Computed values

[DFT-r2SCAN] CoErGe in P-62m, hexagonal (remark: 4f moments left out; the magnetic order is undecided): max. atomic moment = 1.66 Bohr magnetons, saturation magnetisation μ_0M_s = 0.00 T, magnitude of the spin polarisation P at the Fermi energy = 0.00 %, ferromagnetic stabilization energy relative to the lowest competing magnetic order = -85 meV per magnetic atom
[DFT-r2SCAN] Ga8O15Sn2 in C2/c, monoclinic, wavelength: 633, thickness: 10: CIELAB a* = 44, b* value = 8, C* value in CIELAB colour space = 45, planar-surface αs = 78 %, daylight transmittance at a film thickness of 10 nm = 89 %, width of the photon-energy interval showing hyperbolic behaviour = 0.35 eV